Calculated properties

With SevenNet-0 (machine-learned potential), we obtain for MgZn3O4 (space group Cm) (+3% uniaxial strain along [001], other dimensions held) an energy relative to the unstrained cell of 6.350 meV/atom and a uniaxial stress, positive in tension of 5.440 GPa.
With PET-OMat-S (machine-learned potential), we obtain for Ru3Ni (space group P-6m2) ((0001)-plane biaxial strain: +1%) an energy relative to the unstrained cell of 4.139 meV/atom and a mean in-plane stress, positive in tension of 4.932 GPa.
Calculations on BaSrTi2O6 (space group P4/mmm) (+1.5% uniaxial strain along [001]) with PET-OMAD-S (machine-learned potential) yield an energy relative to the unstrained cell of 2.135 meV/atom and a uniaxial stress, positive in tension of 3.689 GPa.
Calculations on rock-salt TiN (space group Fm-3m) (-0.75% biaxial strain in the (110) plane) with PET-OMat-S (machine-learned potential) yield an energy relative to the unstrained cell of 1.722 meV/atom and a mean in-plane stress, positive in tension of -3.876 GPa.